Calculated properties

- CuAu2ZnAl (P21/m): r2SCAN optical absorption per unit volume of a small spherical particle in water between 400 and 700 nm 15 μm²/μm³, optical absorption per unit volume of a small spherical particle in water between 700 and 1350 nm 3.2 μm²/μm³
- Ti2VFe3 (P4/mmm): r2SCAN optical absorption per unit volume of a small spherical particle in water between 400 and 700 nm 12 μm²/μm³, optical absorption per unit volume of a small spherical particle in water between 700 and 1350 nm 5.6 μm²/μm³